B2SO6 (Ibam), at 600 K / DFT (r2SCAN) / median free path (heat carriers) 3.6 nm / median speed (heat carriers) 4.1 km/s / median lifetime (heat carriers) 0.91 ps
LiV2O5 (Pmn21) / r2SCAN+U and HSE06 (remark: signs depend on the cell's orientation) / piezoelectric stress coefficient (e15) -0.56 C/m² / piezoelectric stress coefficient (e24) -0.13 C/m² / piezoelectric stress coefficient (e31) -0.26 C/m² / piezoelectric stress coefficient (e32) -0.29 C/m² / piezoelectric stress coefficient (e33) -0.94 C/m²
HgGeSe (Pmn21) / HSE06+SOC / undoped conductivity over relaxation time (c, 300 K) 0.00058 ×10¹⁸ per Ω m s / undoped conductivity over relaxation time (c, 600 K) 0.11 ×10¹⁸ per Ω m s / undoped conductivity over relaxation time (c, 900 K) 0.83 ×10¹⁸ per Ω m s
orthorhombic distrontium silicide, at 300 K / DFT (r2SCAN) / median free path (heat carriers) 16 nm / median speed (heat carriers) 1.9 km/s / median lifetime (heat carriers) 7.8 ps